Calculated properties

When the aqueous conversion of [VOF(OH)(H2O)3]⁺ (distorted octahedral, singlet) to [VOF(OH)(H2O)2]⁺ (trigonal bipyramidal, singlet) (mass-balanced with liquid-phase water) is calculated with LC-ωPBE-D3(BJ)/SMD//B3LYP-D4 with no outer waters (remark: not checked against measurements), the standard ΔG at 25 °C is 6.3 kJ/mol.
We ran PBE0-D3(BJ)/SMD//B3LYP-D4 with no outer waters on the aqueous conversion of [In(C2O4)(OH)(H2O)3] (octahedral, singlet, ligand bound by 2 carboxyl O) to [In(C2O4)(OH)(H2O)4] (pentagonal bipyramidal, singlet, ligand bound by 2 carboxyl O) (balanced by liquid water; ligand, in any protonation state: oxalate) (remark: not checked against measurements) and found that its standard ΔG at 25 °C is 20.6 kJ/mol.